First-principles data

## interstitial C near the interface of SiO2 on the polar faces of 4H-SiC, 4.2 Å into the 4H-SiC from interface 1, the Si face, (0001), of 4H-SiC against SiO2, bonded to 1 C + 2 Si at charge +2, bonded to 1 C + 3 Si at charge -2
HSE results
remark: one site in one model; a lower state of another sort isn't counted; this method missed its lab check
fixed-geometry +2 → +1 level above the valence-band edge of 4H-SiC: 1.25 eV
E(q = +1, geometry of q = +2) − E(q = +1, relaxed geometry): 0.51 eV
fixed-geometry +1 → +2 level above the valence-band edge of 4H-SiC: 0.25 eV
E(q = +2, geometry of q = +1) − E(q = +2, relaxed geometry): 0.48 eV
configuration-coordinate difference ΔQ between the +2 and +1 charge states: 0.9 amu^½ Å